We ran HSE06+D3 on Ca2Sb2Te2S3 (space group P-3m1) and found that its computed smallest direct band-gap energy Eg,dir is 1.27 eV, its density is 4.90 g/cm3 and its E_compound − E_competing phases is 41 meV per atom.
When LuYCo4 (space group Immm) (no spin) is calculated with DFT-r2SCAN, the density is 8.48 g/cm3, the cohesive energy of the solid is 4.46 eV atom⁻¹ and the density of states at the Fermi energy is 2.366 per eV per atom.